first transition state in the aqueous cleavage of the Si-O bond of Si(CH3)(OH)2-OSiH3 (a cluster model of a low-k organosilicate) by acid hydrolysis with H3O⁺, 6 further explicit waters, etchant at 1 mol/L, associative path; at this point: Si-O forms and H transfer; B3LYP-D4/C-PCM; Si–O distance to the leaving group: 1.870 Å; modulus of the imaginary frequency ωi: 292 cm⁻¹; length of the forming Si–O bond: 1.918 Å; entering group–reaction centre–leaving group angle: 175 degrees
amorphous In-Ga oxide (In:Ga = 3:1), O atom (bonded to 2 In and 2 Ga; to 1 In and 2 Ga without the defect; 2.97 Å from the defect) at an O vacancy (charge 0; the missing O was bonded to 3 In and 1 Ga; nearest metals Ga at 1.6 Å, In at 2.0 Å, In at 2.3 Å, In at 2.7 Å and Ga at 3.4 Å); DFT-r2SCAN (remark: such values missed their lab check; a learned potential made the glass; it may ionize in a larger cell); ¹⁷O QCC (C_Q): 4.62 MHz; electric field gradient asymmetry parameter: 0.70